Computed values

formula; symmetry; case; theory; remark; result
BaLa2Zn3; P4/mmm; -; GGA-PBEsol; without LO-TO splitting; highest optical phonon frequency at Γ 122 1/cm
Sr4CaZn; P4/mmm; (110) surface, 11.1 Å film; HSE06 hybrid DFT; -; calculated bandgap energy 0.00 eV
hexagonal NaBeSb; P6₃/mmc; Sb-site Se, 1 in 8; HSE06 hybrid DFT; -; "calculated maximum gap around the Fermi energy 1.250 eV; calculated highest occupied to lowest unoccupied eigenvalue gap 0.000 eV"
Nb2C; P-3m1; -; BLYP; -; electronic density of states near the Fermi level (within about 0.4 eV) 0.531 states/eV per atom
monoclinic Mg₂Zn₆S₇Se; Cm; neutral S vacancy defect (site 4 of 7), 32-atom cell; r2SCAN meta-GGA; -; "average outward displacement of the defect's nearest neighbors -0.175 angstrom; maximum displacement of a host atom from its unrelaxed position 0.643 angstrom"
Y₂NiZn; -; (110) thin film, about 10 Å thick, with Lu for the outermost Y; GGA-PBEsol; -; "mean nearest-neighbour (NN) spacing 2.719 angstrom; thickness t measured between outermost atomic centres 7.213 angstrom; nearest-neighbour separation between a substitutional atom and the host film 2.650 angstrom"
(11-20)-oriented hexagonal LaNiSb surface; P6₃/mmc; 6.5 Å film; WC; doubtful: it includes the strain energy of another functional's geometry; surface energy per unit area 1.38 J m-2
thortveitite (Sc₂Si₂O₇); -; Sc-site Pb, 25% Pb; r²SCAN-L; -; "calculated maximum gap around the Fermi energy 2.775 eV; calculated highest occupied to lowest unoccupied eigenvalue gap 0.000 eV"
tetragonal Si₁₁C; P-4m2; neutral C vacancy defect, 48-atom cell, Si-rich; r²SCAN+D3(BJ)-ATM; -; E_form 2.34 eV
rhombohedral ScCuO₂; -; Cu-site Rh, 1 in 13; GGA-PBEsol; doubtful; substitution energy E_sub 2.14 eV
(11-20)-oriented rhombohedral SrLaTeSe surface; R3m; 11.0 Å film; r2SCAN meta-GGA; -; "mean nearest-neighbour (NN) spacing 3.055 angstrom; geometric slab thickness excluding atomic radii 9.257 angstrom; shortest interatomic distance d_min 2.924 angstrom"
cubic ZrCo₄Pd; F-43m; Co-site Mn, 1 in 16; HSE06 hybrid DFT; -; "electronic density of states near the Fermi level (within about 0.4 eV) 0.356 states/eV per atom; spin polarisation in the vicinity of the Fermi level 7.09 %; total spin magnetic moment of the cell 31.86 Bohr magnetons; maximum spin magnetic moment on a single atom 3.881 Bohr magnetons"
Cs2TeCl4Br2; I4/mmm; (100) surface, 15.1 Å film; r2SCAN meta-GGA; -; electron affinity χ 3.89 eV
(110)-oriented tetragonal Pb₃SnSe₄ surface; P4/mmm; 6.1 Å film; HSE06 hybrid DFT; -; electron affinity χ 2.90 eV
ZnIr2Te4; I41/amd; In substituting for Zn, 1 in 4; DFT-LDA; -; calculated highest occupied to lowest unoccupied eigenvalue gap 0.000 eV
tetragonal Ni₅Cu₂Ga; I4/mmm; neutral Ni vacancy defect (next to 4 Ga and 8 Ni), 32-atom cell; PBEsol+DMFT; -; "highest long-lived on-site d-electron moment in the paramagnetic (PM) phase 0.202 Bohr magnetons; max. instantaneous d moment 1.018 Bohr magnetons"